DFT results

Ga solute atom at an Cd lattice site near the I2 SF on (0001) of CdSe in P63mc, hexagonal (q = +1, with respect to the same defect in the bulk on the polar fault's low-energy side) was studied in HSE06 on r2SCAN geometries (VASP) (remark: not checked against measurements; uncertain by about 0.01 eV from the potential step across the fault), where its site energy ΔE in a cubic stacking environment, 0.4 Å from the centre of the planar defect towards the cation-terminated face equals 0.022 eV and its relative energy of the site in a cubic-stacked layer 3.1 Å from the fault centre towards the anion-terminated face equals -0.005 eV.
The solute Mn on the (111) surface of Ir in Fm-3m (unreconstructed, with the B step (close-packed, with a triangular microfacet), on the vicinal (332) surface with terraces 12.5 Å wide, one Mn per 8.1 Å of step, relative to Mn in place of a top-layer Ir atom in the terrace's middle) was studied in RPBE on rescaled PBEsol geometries (remark: not checked against measurements; a single point with large forces left, so relaxing it would change the energy), where its site energy for substitution of a step-edge Ir atom equals -0.33 eV, its site energy of the solute embedded in the lower terrace in place of a top-layer iridium atom at the step foot equals 0.17 eV, its site energy E_site as an adatom attached to the step edge (bulk reference for the extra host Ir atom) equals -0.04 eV and its E_site (solute adatom on the terrace, μ_Ir = E_bulk per atom) equals 0.54 eV.
Within RPBE on rescaled PBEsol geometries, the solute Al on the (111) surface of Co in Fm-3m (unreconstructed, with the B step (close-packed, with a triangular microfacet), on the vicinal (332) surface with terraces 11.3 Å wide, one Al per 7.3 Å of step, relative to Al in place of a top-layer Co atom in the terrace's middle) (remark: not checked against measurements) is found to have a site energy for substitution of a step-edge Co atom of -0.05 eV, a site energy of the solute embedded in the lower terrace in place of a top-layer cobalt atom at the step foot of 0.34 eV, a site energy E_site as an adatom attached to the step edge (bulk reference for the extra host Co atom) of 0.42 eV and an E_site (solute adatom on the terrace, μ_Co = E_bulk per atom) of 1.08 eV.
Within r2SCAN+rVV10 on rescaled PBEsol geometries, the solute Pd on the (111) surface of Cu in Fm-3m (unreconstructed, with the B step (close-packed, with a triangular microfacet), on the vicinal (332) surface with terraces 11.7 Å wide, one Pd per 7.6 Å of step, relative to Pd in place of a top-layer Cu atom in the terrace's middle) (remark: not checked against measurements) is found to have a site energy for substitution of a step-edge Cu atom of 0.06 eV, a site energy of the solute embedded in the lower terrace in place of a top-layer copper atom at the step foot of 0.05 eV, a site energy E_site as an adatom attached to the step edge (bulk reference for the extra host Cu atom) of 0.53 eV and an E_site (solute adatom on the terrace, μ_Cu = E_bulk per atom) of 1.37 eV.